HfTiMoCu (space group P4mm, No. 99)
functional: DFT (PBEsol)
density of states within about 0.2 eV of the Fermi level: 0.891 states/eV per atom
mean Fermi velocity: 3.541 10⁵ m/s
shear modulus (Hill average): 52.09 GPa
Young's modulus (Hill average): 140.3 GPa
elastic constant C11: 237.5 GPa
elastic constant C12: 131.6 GPa